Computed values

According to PBEsol+DMFT at 600 K, paramagnetic, with an assumed rate for phonons, Ba1 Mn2 Nd2 O7 in I4/mmm has a resistivity at 600 K by DMFT of 944 μΩ cm and a Seebeck coefficient at 600 K by DMFT of -7.9 μV/K.
At the AMSET without the carriers' screening of phonons (r²SCAN's bands fitted to HSE06's, with spin-orbit coupling) level, Se2 Th1 in Pnma shows a share of polar phonons in the pure crystal's scattering of holes at 600 K of 99 %, a ratio of the best axis's peak power factor with holes at 600 K by AMSET to the worst axis's at that doping of 1.2, a peak power factor with holes at 600 K by AMSET along the best axis of 11.2 μW/(cm K²), a conductivity with 10¹⁹ holes per cm³ at 600 K by AMSET of 18 S/cm and a mobility with 10¹⁹ holes per cm³ at 600 K by AMSET of 11 cm²/(V s).